HSE predicts that Ti2P2O9 [P21/c] (+1.6% uniaxial strain along [010]) has a d_max from Ti to its first coordination shell of 1.974 Å. OFR2 predicts that chalcopyrite cadmium silicon phosphide ((001)-plane biaxial strain: +0.75%) has an average electron effective mass of 0.36 mₑ.